First-principles data

Q: What does r²SCAN give for Cr3NiSi4 (R3)?
A: The calculated energy band gap is 0.00 eV.